Crystal, Case, Theory, Remark, Result
amorphous GaZnO_x (Ga/Zn = 1/1), "Zn atom (neighbours O at 1.89, 1.92, 2.06 and 2.48 Å; nearest metal Ga at 2.90 Å; 3.07 Å from the defect) at an O vacancy (charge +2; the missing O was bonded to 1 Ga and 3 Zn; nearest metals Ga at 2.2 Å, Zn at 2.7 Å, Zn at 2.8 Å, Zn at 2.8 Å and Zn at 3.1 Å)", HSE06 on r²SCAN geometries, such values missed their lab check; a learned potential made the glass; includes a lasting rearrangement of the glass, ⁶⁷Zn NMR quadrupolar coupling parameter C_Q 34.9 MHz; asymmetry parameter of the nuclear quadrupole interaction 0.89
amorphous In-Ga-Zn oxide (In:Ga:Zn = 1:1:2), "Zn atom (bonded to 4 O; 3.76 Å from the defect) at an O vacancy (charge 0; the missing O was bonded to 2 In, 1 Ga and 1 Zn; nearest metals Ga at 1.6 Å, In at 1.9 Å, Zn at 2.3 Å, In at 2.7 Å and Ga at 3.0 Å)", LAK on r²SCAN geometries, such values missed their lab check; a learned potential made the glass; includes a lasting rearrangement of the glass, ⁶⁷Zn NMR quadrupolar coupling parameter C_Q -22.4 MHz
amorphous In-Ga-Zn oxide (In:Ga:Zn = 2:1:3), "Zn atom (bonded to 4 O at 1.86 to 2.06 Å), defect-free, quenched sample 6", HSE06 on r²SCAN geometries, such values missed their lab check; a learned potential made the glass, ⁶⁷Zn NMR quadrupolar coupling parameter C_Q -22.7 MHz
amorphous oxide with a metal composition of In:Ga:Zn = 1:4:1, "Zn atom (bonded to 4 O; to 5 O without the defect; 2.21 Å from the defect) at an O vacancy holding one H (charge +1; as H on metal; the missing O was bonded to 1 In, 1 Ga and 1 Zn; nearest metals Ga at 1.9 Å, In at 2.2 Å, Zn at 2.2 Å, Ga at 3.4 Å and Ga at 3.6 Å)", HSE06 on r²SCAN geometries, such values missed their lab check; a learned potential made the glass, ⁶⁷Zn NMR quadrupolar coupling parameter C_Q -9.9 MHz
amorphous InZnO_x (In/Zn = 1/3), "Zn atom (bonded to 4 O; 2.34 Å from the defect) at interstitial H (charge +1; as a hydroxyl; nearest metals Zn at 2.3 Å, Zn at 2.5 Å, In at 2.8 Å, In at 2.8 Å and In at 3.0 Å)", LAK on r²SCAN geometries, "such values missed their lab check; a learned potential made the glass; includes a lasting rearrangement of the glass; the sign means little, as η is near 1", ⁶⁷Zn NMR quadrupolar coupling parameter C_Q 11.7 MHz
amorphous oxide with a metal composition of In:Ga:Zn = 5:1:6, "Zn atom (bonded to 4 O at 1.97 to 2.01 Å), defect-free, quenched sample 6", HSE06 on r²SCAN geometries, such values missed their lab check; a learned potential made the glass, ⁶⁷Zn NMR quadrupolar coupling parameter C_Q 14.8 MHz
amorphous GaZnO_x (Ga/Zn = 1/2), "Zn atom (bonded to 4 O; 3.95 Å from the defect) at an O vacancy holding two H (charge 0; as two H on metals; the missing O was bonded to 1 Ga and 3 Zn; nearest metals Zn at 2.0 Å, Ga at 2.2 Å, Zn at 2.3 Å, Zn at 2.3 Å and Ga at 3.3 Å)", r2SCAN, "such values missed their lab check; a learned potential made the glass; the sign means little, as η is near 1", ⁶⁷Zn NMR quadrupolar coupling parameter C_Q -19.4 MHz; asymmetry parameter of the nuclear quadrupole interaction 0.97
amorphous Ga-Zn oxide (Ga:Zn = 1:5), "Zn atom (bonded to 4 O; 3.37 Å from the defect) at an O vacancy (charge 0; the missing O was bonded to 2 Ga and 1 Zn; nearest metals Ga at 1.6 Å, Ga at 1.8 Å, Zn at 2.5 Å, Zn at 3.0 Å and Zn at 3.4 Å)", LAK on r²SCAN geometries, such values missed their lab check; a learned potential made the glass, ⁶⁷Zn NMR quadrupolar coupling parameter C_Q 21.6 MHz
amorphous InZnO_x (In/Zn = 1/5), "Zn atom (bonded to 4 O; 3.16 Å from the defect) at interstitial H (charge +1; as a hydroxyl; nearest metals Zn at 2.2 Å, Zn at 2.4 Å, Zn at 2.4 Å, Zn at 2.7 Å and In at 2.7 Å)", HSE06 on r²SCAN geometries, such values missed their lab check; a learned potential made the glass; includes a lasting rearrangement of the glass, ⁶⁷Zn NMR quadrupolar coupling parameter C_Q 34.8 MHz
amorphous InZnO_x (In/Zn = 2/1), "Zn atom (bonded to 4 O; 2.95 Å from the defect) at an O vacancy holding one H (charge -1; as H on metal; the missing O was bonded to 3 In; nearest metals In at 1.9 Å, In at 2.0 Å, In at 2.7 Å, Zn at 3.0 Å and Zn at 3.1 Å)", LAK on r²SCAN geometries, "such values missed their lab check; a learned potential made the glass; it may ionize in a larger cell; metals trap two of the electrons, and in HSE06 such forms are almost never as stable as charge +1", ⁶⁷Zn NMR quadrupolar coupling parameter C_Q -16.2 MHz
amorphous In-Ga-Zn oxide (In:Ga:Zn = 5:1:3), "Zn atom (bonded to 4 O; 2.56 Å from the defect) at interstitial H (charge -1; as a hydroxyl; nearest metals Zn at 2.6 Å, Zn at 2.6 Å, In at 2.6 Å, In at 2.6 Å and Ga at 2.7 Å)", r2SCAN, "such values missed their lab check; a learned potential made the glass; metals trap two of the electrons, and in HSE06 such forms are almost never as stable as charge +1; includes a lasting rearrangement of the glass", ⁶⁷Zn NMR quadrupolar coupling parameter C_Q -19.1 MHz; asymmetry parameter of the nuclear quadrupole interaction 0.89
amorphous oxide with a metal composition of In:Ga:Zn = 2:1:1, "Zn atom (bonded to 4 O; 2.63 Å from the defect) at interstitial H (charge -1; as a hydroxyl; nearest metals Zn at 2.6 Å, Ga at 2.7 Å, In at 2.7 Å, In at 2.7 Å and Zn at 3.1 Å)", r2SCAN, "such values missed their lab check; a learned potential made the glass; it may ionize in a larger cell; metals trap two of the electrons, and in HSE06 such forms are almost never as stable as charge +1", ⁶⁷Zn NMR quadrupolar coupling parameter C_Q 12.6 MHz; asymmetry parameter of the nuclear quadrupole interaction 0.82
amorphous InZnO_x (In/Zn = 1/1), "Zn atom (bonded to 4 O; 2.64 Å from the defect) at interstitial H (charge -1; as a hydroxyl; nearest metals Zn at 2.4 Å, Zn at 2.5 Å, Zn at 2.6 Å, Zn at 2.8 Å and In at 3.3 Å)", r2SCAN, "such values missed their lab check; a learned potential made the glass; it may ionize in a larger cell; metals trap two of the electrons, and in HSE06 such forms are almost never as stable as charge +1; the sign means little, as η is near 1", ⁶⁷Zn NMR quadrupolar coupling parameter C_Q 13.7 MHz; asymmetry parameter of the nuclear quadrupole interaction 0.91
amorphous In-Zn oxide (In:Zn = 1:2), "Zn atom (bonded to 4 O at 1.90 to 2.05 Å), defect-free, quenched sample 5", HSE06 on r²SCAN geometries, such values missed their lab check; a learned potential made the glass, ⁶⁷Zn NMR quadrupolar coupling parameter C_Q 26.5 MHz
amorphous oxide with a metal composition of In:Ga:Zn = 1:1:4, "Zn atom (bonded to 5 O; to 4 O without the defect; 3.72 Å from the defect) at interstitial H (charge +1; as a hydroxyl; nearest metals Zn at 2.4 Å, Ga at 2.4 Å, Zn at 2.6 Å, In at 2.7 Å and Ga at 2.8 Å)", HSE06 on r²SCAN geometries, such values missed their lab check; a learned potential made the glass; includes a lasting rearrangement of the glass, ⁶⁷Zn NMR quadrupolar coupling parameter C_Q 7.8 MHz
amorphous GaZnO_x (Ga/Zn = 2/1), "Zn atom (with a share of the trapped electrons; neighbours O at 1.98, 2.02 and 2.09 Å; nearest metal Ga at 2.37 Å; 3.27 Å from the defect) at interstitial H (charge -1; as a hydroxyl; nearest metals Ga at 2.4 Å, Ga at 2.4 Å, Ga at 2.6 Å, Ga at 2.9 Å and Ga at 3.0 Å)", HSE06 on r²SCAN geometries, such values missed their lab check; a learned potential made the glass; metals trap two of the electrons; includes a lasting rearrangement of the glass, ⁶⁷Zn NMR quadrupolar coupling parameter C_Q -22.6 MHz; asymmetry parameter of the nuclear quadrupole interaction 0.57